compound, space group, case, method, remark, result
SnAg2, -, "thin film exposing the (100) face, thickness of about 7 Å, with substitution of the outermost Sn by Bi", N12, -, work function 3.88 eV
In4SnMgSe8, R3m, "neutral vacancy on the In sublattice (6-fold site), 28-atom supercell, referenced to the pure elements", GGA-PBEsol, -, formation enthalpy 1.54 eV
Ga4CoCa, P2_1/m, "neutral vacancy on the Ca sublattice, 24-atom supercell, referenced to the pure elements", r²SCAN+rVV10, doubtful: it includes the strain energy of another functional's geometry, formation enthalpy 3.12 eV
perovskite rubidium manganese fluoride, Pm-3m, -, r²SCAN, not the ground state, magnetic moment 1.00 μ_B/atom